DFT results

When Y2In2SeS5 in Cm is calculated with LDA (remark: doubtful: it includes the strain energy of another functional's geometry), the enthalpy of mixing ΔH_mix from the P3m1 end members YInSe3 and YInS3 is 16.23 meV/atom.